Sc2AgAu4Al [R-3m] by r²SCAN => Au–Al nearest-neighbor distance 2.69 Å, Sc–Au nearest-neighbor distance 2.78 Å, Ag–Au nearest-neighbor distance 2.91 Å
rhombohedral La12Ga6C [R-3] by r²SCAN => La–C nearest-neighbor distance 2.59 Å, La–Ga nearest-neighbor distance 3.05 Å
Ca2Cu4SbAs3 [P-4m2] by r²SCAN => Cu–As nearest-neighbor distance 2.35 Å, Cu–Sb nearest-neighbor distance 2.59 Å, Ca–As nearest-neighbor distance 3.15 Å
Ni3Rh2Te8 [C2/m] by r²SCAN => Ni–Te nearest-neighbor distance 2.58 Å, Rh–Te nearest-neighbor distance 2.60 Å